Computed values

scheelite-type ZnCaF₄, (001) slab, t_film = 11.2 Å
functional: HSE06@PBE
VBM depth below vacuum: 10.32 eV

η-Sn₄Au [No. 68], (001) slab, t_film = 6.5 Å
functional: SevenNet-0 (machine-learned potential)
surface energy γ: 0.22 J m-2

Pb₃Sr₂ [No. 127], (100) slab, t_film = 12.6 Å
functional: PBE
E_vac − E_F: 3.09 eV

TaTiGe₂Si₂ [No. 22], (110) slab, t_film = 8.4 Å
functional: vdW-DF
D(E) averaged from about 0.2 eV below to about 0.2 eV above E_F: 0.608 states/eV per atom

Ga2Al2SiO8 [Cm], Zn substituting for Al (6-fold site), 1 in 4
functional: MACE-MPA-0 (machine-learned potential)
ΔE_sub: 5.53 eV

Co₃Ti₃GeSi₂ [No. 189]
functional: MACE-MPA-0 (machine-learned potential)
Voigt–Reuss–Hill shear modulus: 76.05 GPa
Hill Young's modulus E_H: 200.2 GPa
elastic stiffness coefficient c11: 265.0 GPa
elastic stiffness coefficient c12: 119.4 GPa
elastic stiffness coefficient c13: 158.1 GPa
elastic stiffness coefficient c33: 233.8 GPa

ScLa₃ [No. 44], (100) slab, t_film = 7.2 Å
functional: AM05
E_vac − E_F: 1.89 eV

ordered W₀.₅Mo₀.₅Se₀.₅Te₁.₅ [No. 156], neutral vacant Te site (Va_Te) (site 3 of 3), periodic cell with 24 atoms
functional: HSE06@PBE
computed widest gap in the density of states around E_F: 0.599 eV
computed gap between the highest occupied and lowest unoccupied levels: 0.599 eV